Q: What does CCSD(T)//ωB97X-D3(BJ) give for gaseous GeMeI3 (name: triiodo(methyl)germane) (remark: not checked against measurements; probably a little low, as the bonds to iodine come out too short)?
A: The vertical electron affinity (VEA) is 0.82 eV and the first VDE of the corresponding monoanion is 2.65 eV.

Q: What does ωB97M-V//ωB97X-D3(BJ) give for gaseous WMe5 (name: pentamethyltungsten) (remark: not checked against measurements; spin-contaminated)?
A: The vertical electron affinity (VEA) is 0.16 eV.

Q: What does PBE0-D3(BJ)//ωB97X-D3(BJ) give for gaseous SbH2I (name: dihydridoiodoantimony) (remark: not checked against measurements; probably a little low, as the bonds to iodine come out too short)?
A: The vertical electron affinity (VEA) is 0.42 eV and the first VDE of the corresponding monoanion is 2.01 eV.

Q: What does CCSD(T)//ωB97X-D3(BJ) give for gaseous ZrI4 (name: zirconium tetraiodide) (remark: not checked against measurements; probably a little low, as the bonds to iodine come out too short)?
A: The vertical electron affinity (VEA) is 1.57 eV and the first VDE of the corresponding monoanion is 2.05 eV.

Q: What does ωB97M-V//ωB97X-D3(BJ) give for gaseous SiFClI2 (name: chlorofluorodiiodosilane) (remark: not checked against measurements)?
A: The vertical electron affinity (VEA) is 0.03 eV, the adiabatic EA is 1.45 eV and the first VDE of the corresponding monoanion is 2.75 eV.

Q: What does PBE0-D3(BJ)//ωB97X-D3(BJ) give for gaseous SnH2I2 (name: dihydridodiiodotin) (remark: not checked against measurements; probably a little low, as the bonds to iodine come out too short)?
A: The vertical electron affinity (VEA) is 0.49 eV and the first VDE of the corresponding monoanion is 2.80 eV.

Task: estimate the B2GP-PLYP-D3(BJ)//ωB97X-D3(BJ) result for gaseous MoH(CO) (name: carbonylhydridomolybdenum) (remark: not checked against measurements; spin-contaminated).
Answer: vertical electron affinity (VEA) 0.59 eV

Task: estimate the B2GP-PLYP-D3(BJ)//ωB97X-D3(BJ) result for gaseous Mo(O)Me (name: methyloxomolybdenum) (remark: not checked against measurements; spin-contaminated).
Answer: vertical electron affinity (VEA) 0.93 eV

Q: What does ωB97M-V//ωB97X-D3(BJ) give for gaseous CrO3 (name: chromium trioxide) (remark: not checked against measurements; unsure, as CCSD(T) disagrees; the double hybrid and the other functionals disagree)?
A: The vertical electron affinity (VEA) is 3.70 eV, the adiabatic EA is 4.00 eV and the first VDE of the corresponding monoanion is 4.21 eV.

Q: What does ωB97M-V//ωB97X-D3(BJ) give for gaseous Ir(CO)2 (name: dicarbonyliridium) (remark: not checked against measurements; unsure, as CCSD(T) disagrees; includes a large, rough spin-orbit shift)?
A: The vertical electron affinity (VEA) is 0.90 eV.

Q: What does CCSD(T)//ωB97X-D3(BJ) give for gaseous NiF (name: nickel monofluoride) (remark: not checked against measurements; not a one-electron transition, so may not be a spectrum's first strong band)?
A: The vertical electron affinity (VEA) is 1.34 eV.

Task: estimate the PBE0-D3(BJ)//ωB97X-D3(BJ) result for gaseous InI (name: indium monoiodide) (remark: not checked against measurements; probably a little low, as the bonds to iodine come out too short).
Answer: vertical electron affinity (VEA) 0.56 eV and first VDE of the corresponding monoanion 0.72 eV

Task: estimate the ωB97M-V//ωB97X-D3(BJ) result for gaseous MoOI2 (name: diiodooxomolybdenum) (remark: not checked against measurements; probably a little low, as the bonds to iodine come out too short).
Answer: vertical electron affinity (VEA) 2.35 eV and first VDE of the corresponding monoanion 2.50 eV

Q: What does CCSD(T)//ωB97X-D3(BJ) give for gaseous CoI2 (name: cobalt diiodide) (remark: not checked against measurements; probably a little low, as the bonds to iodine come out too short)?
A: The vertical electron affinity (VEA) is 2.76 eV and the first VDE of the corresponding monoanion is 2.85 eV.

Task: estimate the B2GP-PLYP-D3(BJ)//ωB97X-D3(BJ) result for gaseous LaMe (name: methyllanthanum) (remark: not checked against measurements; spin-contaminated).
Answer: vertical electron affinity (VEA) 0.45 eV, adiabatic EA 0.53 eV and first VDE of the corresponding monoanion 0.56 eV

Task: estimate the ωB97M-V//ωB97X-D3(BJ) result for gaseous CBrI (name: bromoiodomethylene) (remark: not checked against measurements).
Answer: vertical electron affinity (VEA) 1.73 eV, adiabatic EA 2.07 eV and first VDE of the corresponding monoanion 2.33 eV

Q: What does CCSD(T)//ωB97X-D3(BJ) give for gaseous TiF(NH3) (name: amminefluorotitanium) (remark: not checked against measurements; a ground state's spin is unsure; spin-contaminated)?
A: The vertical electron affinity (VEA) is 0.62 eV and the adiabatic EA is 0.68 eV.

Task: estimate the r2SCAN-D4//ωB97X-D3(BJ) result for gaseous FeH2(CO) (name: carbonyldihydridoiron) (remark: not checked against measurements; a ground state's spin is unsure; not a one-electron transition, so may not be a spectrum's first strong band).
Answer: vertical electron affinity (VEA) 1.44 eV

Task: estimate the CCSD(T)//ωB97X-D3(BJ) result for gaseous Ti(NH2)2 (name: diamidotitanium) (remark: not checked against measurements; spin-contaminated).
Answer: vertical electron affinity (VEA) 0.46 eV, adiabatic EA 0.53 eV and first VDE of the corresponding monoanion 0.53 eV

Task: estimate the B2GP-PLYP-D3(BJ)//ωB97X-D3(BJ) result for gaseous Ni(NH2)2 (name: diamidonickel) (remark: not checked against measurements; spin-contaminated).
Answer: vertical electron affinity (VEA) 0.84 eV

Task: estimate the ωB97M-V//ωB97X-D3(BJ) result for gaseous CaI2 (name: calcium diiodide) (remark: not checked against measurements; probably a little low, as the bonds to iodine come out too short).
Answer: vertical electron affinity (VEA) 0.91 eV and first VDE of the corresponding monoanion 1.33 eV

Q: What does B2GP-PLYP-D3(BJ)//ωB97X-D3(BJ) give for gaseous FeCpCl(CO)2 (name: dicarbonylchloro(cyclopentadienyl)iron) (remark: not checked against measurements; spin-contaminated)?
A: The vertical electron affinity (VEA) is 0.67 eV, the adiabatic EA is 1.32 eV and the first VDE of the corresponding monoanion is 2.10 eV.

Q: What does B2GP-PLYP-D3(BJ)//ωB97X-D3(BJ) give for gaseous FeI3 (name: iron triiodide) (remark: not checked against measurements; probably a little low, as the bonds to iodine come out too short)?
A: The vertical electron affinity (VEA) is 3.93 eV and the first VDE of the corresponding monoanion is 4.32 eV.

Task: estimate the ωB97M-V//ωB97X-D3(BJ) result for gaseous Si(O)HBr (name: bromohydridooxosilicon) (remark: not checked against measurements).
Answer: vertical electron affinity (VEA) 0.15 eV, adiabatic EA 1.34 eV and first VDE of the corresponding monoanion 2.45 eV